{"compound": "monoclinic HfO2", "space_group": "P21/c", "system": "Ti on Hf's site next to interstitial H, in its lowest form at each charge", "method": "HSE06 hybrid DFT", "remark": "the pair may not be bound; the supercell may bias an open shell's anisotropy; not checked against measurements", "rate of change of the formation energy with equibiaxial tensile strain in (001), charge -2, Fermi level at the top of the valence band [meV/%]": -93, "linear coefficient of E_f(ε) for uniaxial stress in the [100] direction, ε > 0 in tension, charge state -2, ε_F at the VBM [meV/%]": -104}
{"compound": "monoclinic Ga₂O₃", "system": "Co atom occupying a Ga lattice site, in its lowest form at each charge", "method": "r2SCAN meta-GGA", "remark": "the supercell may bias an open shell's anisotropy; not checked against measurements", "rate of change of the formation energy with equibiaxial tensile strain in (001), charge -1, Fermi level at the top of the valence band [meV/%]": -67, "linear coefficient of E_f(ε) for uniaxial stress in the [100] direction, ε > 0 in tension, charge state -1, ε_F at the VBM [meV/%]": -13}
{"compound": "InGaZnO₄", "space_group": "P2/m", "system": "complex formed by a Li atom occupying a Zn lattice site and a N atom occupying an O lattice site, with its cations ordered, in its lowest form at each charge", "method": "r2SCAN meta-GGA", "remark": "the supercell may bias an open shell's anisotropy; not checked against measurements", "rate of change of the formation energy with equibiaxial tensile strain in (001), charge +3, Fermi level at the top of the valence band [meV/%]": -5, "linear coefficient of E_f(ε) for uniaxial stress in the [100] direction, ε > 0 in tension, charge state +3, ε_F at the VBM [meV/%]": -49}
{"compound": "corundum (Al₂O₃)", "system": "Pd atom occupying an Al lattice site, in its lowest form at each charge", "method": "HSE06 hybrid DFT", "remark": "the supercell may bias an open shell's anisotropy; not checked against measurements", "formation energy sensitivity to equibiaxial tensile strain in the (001) plane for the defect with charge 0, ∂E_form/∂ε [meV/%]": -187, "strain derivative of the defect formation energy for uniaxial stress along [100] (tensile strain positive), charge state 0, minimum over defect orientations [meV/%]": -95, "strain sensitivity of the defect formation energy under [100] uniaxial tensile stress, signed maximum over orientations (q = 0) [meV/%]": -39}
{"compound": "β-Si₃N₄", "space_group": "P6₃/m", "system": "Os atom occupying a Si lattice site, in its lowest form at each charge", "method": "HSE06 hybrid DFT", "remark": "the supercell may bias an open shell's anisotropy; not checked against measurements", "rate of change of the formation energy with equibiaxial tensile strain in (001), charge -1, Fermi level at the top of the valence band [meV/%]": -176, "strain sensitivity of the defect formation energy under [100] uniaxial tensile stress, signed minimum over orientations (q = -1, Fermi level at VBM) [meV/%]": -198, "maximum strain derivative of the defect formation energy over orientations, uniaxial tension along [100], charge state -1, Fermi level at the VBM [meV/%]": 28}
{"compound": "bixbyite In2O3", "space_group": "Ia-3", "system": "Mn on In's site, in its lowest form at each charge", "method": "HSE06 hybrid DFT", "remark": "the supercell may bias an open shell's anisotropy; not checked against measurements", "biaxial strain coefficient of the defect formation energy ((001) plane, tensile positive), lowest value over all orientations, charge state 0 [meV/%]": 52, "max. slope of formation energy vs. (001) biaxial tensile strain across orientational variants of the defect, charge 0 [meV/%]": 71, "strain derivative of the defect formation energy for uniaxial stress along [110] (tensile strain positive), charge state 0, minimum over defect orientations [meV/%]": -26, "strain sensitivity of the defect formation energy under [110] uniaxial tensile stress, signed maximum over orientations (q = 0) [meV/%]": 72}
{"compound": "ordered Hf₀.₅Zr₀.₅O₂", "space_group": "Pc", "system": "Mn atom occupying a Hf lattice site, an ordered alloy, in its lowest form at each charge", "method": "r2SCAN meta-GGA", "remark": "the supercell may bias an open shell's anisotropy; not checked against measurements", "rate of change of the formation energy with equibiaxial tensile strain in (001), charge -1, Fermi level at the top of the valence band [meV/%]": 80, "linear coefficient of E_f(ε) for uniaxial stress in the [100] direction, ε > 0 in tension, charge state -1, ε_F at the VBM [meV/%]": 27}
{"compound": "α-quartz SiO2", "space_group": "P3221", "system": "C on Si's site next to a vacancy of O, in its lowest form at each charge", "method": "HSE06 hybrid DFT", "remark": "the supercell may bias an open shell's anisotropy; depends on the cell's size; not checked against measurements", "rate of change of the formation energy with equibiaxial tensile strain in (001), charge -1, Fermi level at the top of the valence band [meV/%]": 43, "strain sensitivity of the defect formation energy under [100] uniaxial tensile stress, signed minimum over orientations (q = -1, Fermi level at VBM) [meV/%]": -74, "maximum strain derivative of the defect formation energy over orientations, uniaxial tension along [100], charge state -1, Fermi level at the VBM [meV/%]": 79}
{"compound": "MgO", "system": "Fe atom occupying a Mg lattice site, in its lowest form at each charge", "method": "HSE06 hybrid DFT", "remark": "the supercell may bias an open shell's anisotropy; not checked against measurements", "rate of change of the formation energy with equibiaxial tensile strain in (001), charge +1, Fermi level at the top of the valence band [meV/%]": -7, "linear coefficient of E_f(ε) for uniaxial stress in the [110] direction, ε > 0 in tension, charge state +1, ε_F at the VBM [meV/%]": -3}